Compound; Symmetry; Case; Functional; Remark; Result; lab value
In2SSe2; -; sheet; TASK; -; "theoretical widest gap near the Fermi level 2.613 eV; theoretical gap between filled and empty levels 2.613 eV"; -
half-Heusler TiIrAs; F-43m; (110) surface, 6.2 Å film; GGA-PBEsol; -; work function 4.23 eV; -
ZrRhSn; #190; Ir_{Rh} center (9-fold site), 1 in 12; PET-MAD-S 1.6 (machine-learned potential); -; substitution energy 0.25 eV; -
Hf6Co4SiGe5; #8; -; SOGGA; -; volume 15.3 Å³/atom; -
Ti2FePt2CuAl2; P-4m2; neutral Ti-on-Al antisite, 32-atom cell; r²SCAN; -; "mean outward shift of the defect site's first shell of neighbours -0.019 Å; largest shift of a host atom 0.106 Å"; -
Cs2LiSb; #63; (010) face, 8.7 Å film; HSE; -; surface energy 0.26 J/m2; -
NbNi3; #166; (0001) face, 6.4 Å film; r2SCAN+rVV10; -; density of states within about 0.2 eV of the Fermi level 0.638 states/eV per atom; -
FeCoNi2; #164; -; EV93; -; net magnetic moment 1.41 μB/atom; -
H4FeO2Br2; #12; V_{O} (q = 0) center, 36-atom cell, from the pure elements; r²SCAN; doubtful; formation energy 3.22 eV; -
CoNi2Zn; #139; (100) face, 5.3 Å film; LDA; doubtful: it includes the strain energy of another functional's geometry; surface energy 2.88 J/m2; -
α-Ta2C; P-3m1; Re substituting for Ta, 1 in 18; HSE12s; -; density of states within about 0.4 eV of the Fermi level 0.251 states/eV per atom; -
CuAlCl4; I-4; Zn substituting for Cu, 20% Zn; PBEsol+D3; -; "net spin moment of the cell 1 μB; largest spin moment on one atom 0.404 μB"; -
FePtCu2; #99; (110) face, 9.5 Å film; LDA; doubtful: it includes the strain energy of another functional's geometry; surface energy 2.29 J/m2; -
Mn3Ir2Pt10Ga; #25; far pair; PBEsol+DMFT; -; "largest lasting moment of a d shell in the paramagnet 3.828 μB; largest instantaneous moment of a d shell 3.956 μB"; -
TaV2; #194; (10-10) face, 13.1 Å film; HSE; -; theoretical band gap 0.00 eV; bulk TaV2 (C14, P63/mmc): band gap 0 eV (a metal, no gap)
Cs3Rb2I5; -; (100) film, about 8 Å thick ({211} on the underlying cubic axes); GGA-PBEsol; -; "lattice constant a 5.304 Å; lattice constant b 13.01 Å; mean distance to the nearest neighbour 3.528 Å; height between the outermost atoms 5.944 Å"; -
RhAu8; #139; (100) face, 8.6 Å film; GGA-PBEsol; -; theoretical band gap 0.00 eV; -
MgCd2ZnO4; #12; Hg_{Cd} center, 1 in 8; HSE; -; substitution energy 2.12 eV; -
Y4Rh2Au; R-3m; (10-11) surface, 8.2 Å film; HSE; doubtful: it includes the strain energy of another functional's geometry; surface energy 1.02 J/m2; -
Cs2NaTiBr6; #225; (110) face, 11.5 Å film; HSE; -; electron affinity 3.82 eV; -
Au2BrI; Cmme; Co substituting for Au (6-fold site), 1 in 16; r2SCAN+rVV10; -; "net spin moment of the cell 2 μB; largest spin moment on one atom 1.968 μB"; -
CdI2; R-3m; sheet, 3 layers; r2SCAN+D3(BJ); -; electron affinity 3.81 eV; -
In3Ga5P5As3; #25; V_{In} (q = 0) center (next to 2 As and 2 P), 32-atom cell, from the pure elements; GGA-PBEsol; -; formation energy 2.08 eV; -
VPO5; -; Vac_{V} (q = 0) center in a sheet, 28-atom cell; HSE; -; "theoretical widest gap near the Fermi level 1.755 eV; theoretical gap between filled and empty levels 1.755 eV; net spin moment of the cell 1 μB; largest spin moment on one atom 0.385 μB"; -
SnGeSb4Te8; #6; Te_{Sb} (q = 0) center (site 2 of 4), 28-atom cell, from the pure elements; LDA; doubtful: it includes the strain energy of another functional's geometry; formation energy 0.80 eV; -
Sc2AgGa; P4/mmm; -; LDA; doubtful: it includes the strain energy of another functional's geometry; formation energy -0.50 eV/atom; -
YScN2; #160; Si_{N} center (site 8 of 8), 1 in 24; r2SCAN+D3(BJ)-ATM; -; "net spin moment of the cell 1 μB; largest spin moment on one atom 0.263 μB"; -
Zn4Si3GeO12; #146; -; SCAN+rVV10; -; mean electron effective mass 0.32 m_e; -
Ti8Ta6Al; R-3; -; PET-MAD-S 1.6 (machine-learned potential); -; lowest optical phonon at the zone centre (negative if imaginary) 59.48 cm⁻¹; -
Sc2PtPd; Fm-3m; -; GGA-PBEsol; -; theoretical band gap 0.00 eV; -
ScAsTe; #129; (100) face, 3.9 Å film; r²SCAN; -; electron affinity 4.93 eV; -
Na2MnGeO4; Pc; Cu substituting for Mn, 1 in 4; BEEF-vdW; doubtful: it includes the strain energy of another functional's geometry; substitution energy 2.67 eV; -